First-principles data

a learned potential, on a structure that the potential relaxed and DFT didn't gives Ti4V2CrSn [Pmmm] a MLIP-relaxed volume (no DFT relaxation) of 16.06 Å³/atom, a MLIP formation energy (MLIP-relaxed structure, no DFT relaxation) of -0.012 eV/atom and a ΔE_MLIP vs. competing phases (MLIP-relaxed, not DFT-relaxed) of 166 meV/atom.
a learned potential, on a structure that the potential relaxed and DFT didn't predicts that In2SiTe5 [P-1] has a MLIP-relaxed volume (no DFT relaxation) of 34.15 Å³/atom, a MLIP formation energy (MLIP-relaxed structure, no DFT relaxation) of -0.237 eV/atom and a ΔE_MLIP vs. competing phases (MLIP-relaxed, not DFT-relaxed) of 70 meV/atom.
a learned potential, on a structure that the potential relaxed and DFT didn't gives NiZrO3 [Pnma] a MLIP-relaxed volume (no DFT relaxation) of 10.24 Å³/atom, a MLIP formation energy (MLIP-relaxed structure, no DFT relaxation) of -2.714 eV/atom and a ΔE_MLIP vs. competing phases (MLIP-relaxed, not DFT-relaxed) of 63 meV/atom.
a learned potential, on a structure that the potential relaxed and DFT didn't gives RuWO6 [P-1] a MLIP-relaxed volume (no DFT relaxation) of 12.05 Å³/atom, a MLIP formation energy (MLIP-relaxed structure, no DFT relaxation) of -1.444 eV/atom and a ΔE_MLIP vs. competing phases (MLIP-relaxed, not DFT-relaxed) of 75 meV/atom.
a learned potential, on a structure that the potential relaxed and DFT didn't predicts that CuCd2O3 [P2_1/c] has a MLIP-relaxed volume (no DFT relaxation) of 11.65 Å³/atom, a MLIP formation energy (MLIP-relaxed structure, no DFT relaxation) of -1.043 eV/atom and a ΔE_MLIP vs. competing phases (MLIP-relaxed, not DFT-relaxed) of 83 meV/atom.
a learned potential, on a structure that the potential relaxed and DFT didn't predicts that FeIr6AlB [P4/nmm] has a MLIP-relaxed volume (no DFT relaxation) of 13.31 Å³/atom, a MLIP formation energy (MLIP-relaxed structure, no DFT relaxation) of -0.226 eV/atom and a ΔE_MLIP vs. competing phases (MLIP-relaxed, not DFT-relaxed) of 76 meV/atom.
a learned potential, on a structure that the potential relaxed and DFT didn't predicts that Re3MnRu3B3 [P6_3mc] has a MLIP-relaxed volume (no DFT relaxation) of 11.36 Å³/atom, a MLIP formation energy (MLIP-relaxed structure, no DFT relaxation) of -0.139 eV/atom and a ΔE_MLIP vs. competing phases (MLIP-relaxed, not DFT-relaxed) of 111 meV/atom.
a learned potential, on a structure that the potential relaxed and DFT didn't gives BiAlTe3 [Pmm2] a MLIP-relaxed volume (no DFT relaxation) of 33.64 Å³/atom, a MLIP formation energy (MLIP-relaxed structure, no DFT relaxation) of -0.315 eV/atom and a ΔE_MLIP vs. competing phases (MLIP-relaxed, not DFT-relaxed) of 66 meV/atom.
a learned potential, on a structure that the potential relaxed and DFT didn't gives Sr7Nb5O18 [P-1] a MLIP-relaxed volume (no DFT relaxation) of 13.43 Å³/atom, a MLIP formation energy (MLIP-relaxed structure, no DFT relaxation) of -3.128 eV/atom and a ΔE_MLIP vs. competing phases (MLIP-relaxed, not DFT-relaxed) of 44 meV/atom.
a learned potential, on a structure that the potential relaxed and DFT didn't predicts that SrBC2 [P4/mbm] has a MLIP-relaxed volume (no DFT relaxation) of 13.51 Å³/atom, a MLIP formation energy (MLIP-relaxed structure, no DFT relaxation) of -0.237 eV/atom and a ΔE_MLIP vs. competing phases (MLIP-relaxed, not DFT-relaxed) of 76 meV/atom.
a learned potential, on a structure that the potential relaxed and DFT didn't gives ScWC [C2/m] a MLIP-relaxed volume (no DFT relaxation) of 14.13 Å³/atom, a MLIP formation energy (MLIP-relaxed structure, no DFT relaxation) of -0.286 eV/atom and a ΔE_MLIP vs. competing phases (MLIP-relaxed, not DFT-relaxed) of 174 meV/atom.
a learned potential, on a structure that the potential relaxed and DFT didn't predicts that HfTiWAu [P4/nmm] has a MLIP-relaxed volume (no DFT relaxation) of 17.43 Å³/atom, a MLIP formation energy (MLIP-relaxed structure, no DFT relaxation) of -0.246 eV/atom and a ΔE_MLIP vs. competing phases (MLIP-relaxed, not DFT-relaxed) of 97 meV/atom.
a learned potential, on a structure that the potential relaxed and DFT didn't predicts that Sr9Nb7O24 [R-3] has a MLIP-relaxed volume (no DFT relaxation) of 13.26 Å³/atom, a MLIP formation energy (MLIP-relaxed structure, no DFT relaxation) of -3.137 eV/atom and a ΔE_MLIP vs. competing phases (MLIP-relaxed, not DFT-relaxed) of 23 meV/atom.
a learned potential, on a structure that the potential relaxed and DFT didn't predicts that CrB6 [R-3m] has a MLIP-relaxed volume (no DFT relaxation) of 7.32 Å³/atom, a MLIP formation energy (MLIP-relaxed structure, no DFT relaxation) of -0.076 eV/atom and a ΔE_MLIP vs. competing phases (MLIP-relaxed, not DFT-relaxed) of 107 meV/atom.
a learned potential, on a structure that the potential relaxed and DFT didn't predicts that Ca2ScAsS2 [P3m1] has a MLIP-relaxed volume (no DFT relaxation) of 22.03 Å³/atom, a MLIP formation energy (MLIP-relaxed structure, no DFT relaxation) of -2.070 eV/atom and a ΔE_MLIP vs. competing phases (MLIP-relaxed, not DFT-relaxed) of 86 meV/atom.
a learned potential, on a structure that the potential relaxed and DFT didn't gives BaZnSbTe4 [C2/m] a MLIP-relaxed volume (no DFT relaxation) of 38.97 Å³/atom, a MLIP formation energy (MLIP-relaxed structure, no DFT relaxation) of -0.666 eV/atom and a ΔE_MLIP vs. competing phases (MLIP-relaxed, not DFT-relaxed) of 159 meV/atom.
a learned potential, on a structure that the potential relaxed and DFT didn't gives Ca2CoZn2As3 [P6_3/mmc] a MLIP-relaxed volume (no DFT relaxation) of 20.35 Å³/atom, a MLIP formation energy (MLIP-relaxed structure, no DFT relaxation) of -0.727 eV/atom and a ΔE_MLIP vs. competing phases (MLIP-relaxed, not DFT-relaxed) of 93 meV/atom.
a learned potential, on a structure that the potential relaxed and DFT didn't gives NaBaGeTaO6 [F-43m] a MLIP-relaxed volume (no DFT relaxation) of 11.76 Å³/atom, a MLIP formation energy (MLIP-relaxed structure, no DFT relaxation) of -2.714 eV/atom and a ΔE_MLIP vs. competing phases (MLIP-relaxed, not DFT-relaxed) of 68 meV/atom.
a learned potential, on a structure that the potential relaxed and DFT didn't predicts that Mn2Pd2B [P4/mmm] has a MLIP-relaxed volume (no DFT relaxation) of 13.92 Å³/atom, a MLIP formation energy (MLIP-relaxed structure, no DFT relaxation) of -0.110 eV/atom and a ΔE_MLIP vs. competing phases (MLIP-relaxed, not DFT-relaxed) of 343 meV/atom.